First-principles data

crystal & space group & functional & volume [Å³ per atom] \\
\hline
PtAlO2 & R-3m, no. 166 & BEEF-vdW & 10.8 \\